DFT results

With r2SCAN, we obtain for a (1 0 0) slab of As4C6Zr9 in No. 12 a surface energy σ of 1.5 J/m^2. With r2SCAN, we obtain for a (1 1 -1) slab of Ni3Zn9Zr in No. 12 (without spin polarization) a surface energy σ of 1.6 J/m^2. With PBEsol, we obtain for a (2 1 1) slab of Ge3Pa4 in No. 220 a surface energy σ of 1.6 J/m^2. With r2SCAN, we obtain for the (0001) surface of Li7GaNb8O16 in P-3m1 (remark: may be polar) a surface energy σ of 1.1 J/m^2. Calculations on a (1 1 -1) slab of CuS2Tb in No. 14 with r2SCAN+rVV10 yield a surface energy σ of 0.8 J/m^2. With r2SCAN+rVV10, we obtain for the (102) surface of YBi2O6 in I4/mmm a surface energy σ of 0.9 J/m^2. Calculations on a (21-30) slab of ω-hafnium with r2SCAN yield a surface energy σ of 2.2 J/m^2. With r2SCAN, we obtain for a (0 1 0) slab of Ni4PrRu in No. 65 a surface energy σ of 2.0 J/m^2. With r2SCAN, we obtain for a (1 1 0) slab of CoFeSb in No. 216 a surface energy σ of 1.5 J/m^2. With r2SCAN, we obtain for a (2 1 1) slab of Ir2OTaTi3 in No. 227 a surface energy σ of 2.4 J/m^2. Calculations on a (0001) slab of Ba2CaCu2Si2 in No. 166 with r2SCAN+rVV10 yield a surface energy σ of 0.3 J/m^2. With r2SCAN, we obtain for the (011) surface of YAgZrF8 in C2/c a surface energy σ of 0.5 J/m^2. With r2SCAN, we obtain for a (1 0 0) slab of Cu16Zn3Zr5 in No. 215 a surface energy σ of 1.7 J/m^2. With r2SCAN, we obtain for the (001) surface of LaReOsSi2 in I-4m2 a surface energy σ of 1.4 J/m^2. With PBEsol, we obtain for a (2 1 0) slab of FeNb2O3 in No. 123 a surface energy σ of 1.7 J/m^2. Calculations on a (0 0 1) slab of AsCo3GaSiTa3 in No. 21 (without spin polarization) with r2SCAN (remark: may be polar) yield a surface energy σ of 2.9 J/m^2. Calculations on a (10-11) slab of DyNiTl in No. 189 (without spin polarization) with r2SCAN yield a surface energy σ of 1.2 J/m^2. With r2SCAN, we obtain for a (3 1 -3) slab of La6O10 in No. 12 a surface energy σ of 0.9 J/m^2. With r2SCAN, we obtain for the (110) surface of Ta2VB4 in Immm a surface energy σ of 3.0 J/m^2. Calculations on a (10-11) slab of Ac2GeMgO6 in No. 155 with r2SCAN yield a surface energy σ of 1.2 J/m^2. Calculations on a (0 0 1) slab of CuGeO3 (copper germanate) in No. 137 with r2SCAN+U+rVV10 yield a surface energy σ of 0.3 J/m^2. Calculations on a (1 1 0) slab of TiSi (titanium monosilicide) in No. 141 with r2SCAN yield a surface energy σ of 1.6 J/m^2. Calculations on a (0001) slab of Al8C8S2Zr3 in No. 164 with r2SCAN yield a surface energy σ of 0.0 J/m^2. Calculations on a (1 1 0) slab of cubic pyrochlore thulium pyrogermanate with r2SCAN yield a surface energy σ of 2.5 J/m^2.